Simulation summary

| formula | symmetry | system | theory | result |
|---|---|---|---|---|
| In1 S2 Se2 Ta1 | Pm, monoclinic | freestanding sheet, 2 ML | PBE+D3(BJ) | avg. NN distance r$_{NN}$ 2.522 Å; thickness between the outermost atoms 8.968 Å; average interlayer distance d 5.867 Å |
| Fe1 Mn1 Te2 | P-3m1, trigonal | (11-20) slab, 6.2 Å thick layer | DFT-PBE | avg. NN distance r$_{NN}$ 2.607 Å; film thickness t from the outermost nuclear positions 4.513 Å; minimum atomic pair distance r$_{min}$ 2.531 Å |
| Ge2 N2 O1 | Cmc2$_{1}$, orthorhombic | (010) slab, 8.8 Å thick layer | DFT-PBE | avg. NN distance r$_{NN}$ 1.785 Å; film thickness t from the outermost nuclear positions 7.368 Å; minimum atomic pair distance r$_{min}$ 1.731 Å |
| Ni1 Ru1 | R-3m, rhombohedral | (11-20) slab, 3.9 Å thick layer | DFT-PBE | avg. NN distance r$_{NN}$ 2.429 Å; film thickness t from the outermost nuclear positions 2.393 Å; minimum atomic pair distance r$_{min}$ 2.362 Å |